DFT results

crystal; system; theory; remark; adsorption energy (against half a free Al2Cl6 molecule) [eV]
AlCl3 adsorbed on Ge(100)-(2×1) with one OH and one H per dimer, all OH on the same side of the row; associative (non-dissociative) adsorption at 0.78 nm⁻²; RPBE-D3//r2SCAN+rVV10; not checked against measurements; -1.46